Calculated properties

crystal; system; method; remark; result
GaN; Si substituting for Ga adjacent to the H interstitial, total magnetic moment 1 μB for q = +1 and 0 μB for q = 0; hybrid DFT (HSE06); "one charge is never the lowest (negative U); the pair isn't bound at some charges; such barriers missed their lab check, and real ones can be far lower"; "classical electron capture barrier at charge +1 from the configuration coordinate diagram 0.10 eV; nonradiative electron capture barrier in the Marcus approximation, charge state +1 before capture 0.11 eV; Marcus hole-capture barrier, q = 0 0.00 eV"
β-Si3N4(0001) with 6.0 NH2 and 6.0 NH per nm²; "etch step (*N)2Si(OH)2 + H2O(g) + H2O(g) → (*N)Si(OH)3 + *NH + H2O(g) (H2O breaking the Si-N back bond, with a second H2O as the proton's relay; once the site has reacted with 1 H2O; the site also has a dative bond to *NH2), 1.50 nm² cell"; r2SCAN+rVV10; not checked against measurements; E_coads (both molecules before reaction, negative when bound) -1.23 eV
O-deficient site (V_O) with added S close to the a-HfO2/a-SiO2 interface; distance from interface 1 into the amorphous HfO2: 0.3 Å; hybrid DFT (HSE06); "one site in one model; a lower structure may be missing; the passivant doesn't stay bonded at the defect; includes a wider rearrangement of the stack; an unsure charge correction; not checked against measurements"; sulfur binding energy (positive when bound, relative to the free atom) for EF at the top of the valence band of amorphous HfO2 8.31 eV
amorphous In-Ga-O with In:Ga = 2:1; "Ga atom (neighbours O at 1.82, 1.82, 1.89 and 1.89 Å; nearest metal In at 3.14 Å; 2.32 Å from the defect) at interstitial H (charge +1; as a hydroxyl; nearest metals Ga at 2.3 Å, In at 2.4 Å, Ga at 2.6 Å, In at 3.0 Å and In at 3.4 Å)"; HSE06 ΔSCF on r2SCAN geometries; "not checked against measurements; a learned potential made the glass; without the cell's charged background, about 0.2 eV higher per unit of positive charge"; Ga 2p XPS binding energy shift vs. the mean over Ga atoms in the defect-free film 0.12 eV